According to optB88-vdW, the Ag1 C2 Li1 (11-20) surface in P-6m2, #187 (3.8 Å thick layer) has an ionization energy of 6.60 eV.
According to r2SCAN meta-GGA, the (001) surface of MnCo8 in I4/mmm (5.2 Å film) has a work function of 4.30 eV.
At the HSE06 hybrid DFT level, a neutral titanium vacancy in O4 Ta1 Ti1 in P2_1/c, #14 (periodic cell with 36 atoms) (remark: doubtful: the run may have ended in a false, metastable or unconverged electronic or spin state) shows a density of states within about 0.4 eV of the Fermi level of 0.078 states/eV per atom, a spin polarisation near the Fermi level of 90.55 % and a largest spin moment on one atom of 0.681 μB.
According to BEEF-vdW, the nickel (10-11) surface in R-3m, #166 (10.5 Å thick layer) has a work function of 5.15 eV. In the lab, Ni (Fm-3m) shows a work function of 4.96 eV (average value).
At the DFT (PBEsol) level, the dinickel silicide (100) surface in P4/nmm, #129 (11.9 Å thick layer) shows a work function of 4.79 eV. Measurements on Ni2Si (Pnma) find a work function of 4.94 eV.
According to DFT-LDA, the Mo1 V1 (311) surface in Fd-3m, #227 (11.0 Å thick layer) (remark: doubtful: it includes the strain energy of another functional's geometry) has a surface energy of 3.52 J/m2.
At the HSE06 hybrid DFT level, the Au1 Ir1 Sn4 (101) surface in P4/mmm, #123 (3.8 Å thick layer) shows a computed band gap of 0.00 eV.
According to r2SCAN meta-GGA, Ta substituting for Zr in Sc3Zr3MnAs2 in P31m (1 in 9) has a density of states within about 0.4 eV of the Fermi level of 0.976 states/eV per atom.